First-principles data

splitting of chemisorbed SiBr2Cl2 into adsorbed SiBr2Cl and a chlorine adatom on Si-terminated MoSi2(112) with the tetragonal structure was studied in harmonic transition-state theory on RPBE//rev-vdW-DF2, where its base-10 logarithm of the per-site reverse rate constant in s⁻¹ at 300 °C and unit coverages equals -6.1 and its log10 of the reactive sticking coefficient at 300 °C equals -13.0.
the reaction Al(CH3)3* + Ti(CH3)Cl3* → Al(CH3)3Cl* + Ti(CH3)Cl2* on Al-terminated γ-TiAl(110) was studied in harmonic transition-state theory on RPBE//rev-vdW-DF2 (remark: may include the slab's own magnetism; close to its periodic image, so may depend on the cell's size; only an estimate, as no saddle converged; further bonds break past the saddle), where its base-10 logarithm of the per-site reverse rate constant in s⁻¹ at 300 °C and unit coverages equals -1.1.
Within harmonic transition-state theory on rev-vdW-DF2, the reaction CH2NCH* → CH2NC* + H* on Si-terminated NiSi2(111) (remark: this method missed its lab check on barriers) is found to have a base-10 logarithm of the per-site reverse rate constant in s⁻¹ at 300 °C and unit coverages of 6.3.
Within harmonic transition-state theory on optB88-vdW//rev-vdW-DF2, the reaction Ta(CO)* → Ta* + CO* on N-terminated ε-TaN(10-11) (remark: the same calculation in rev-vdW-DF2 missed its lab check on barriers; a lower minimum than the products' lies just after the saddle) is found to have a base-10 logarithm of the per-site reverse rate constant in s⁻¹ at 300 °C and unit coverages of 13.1.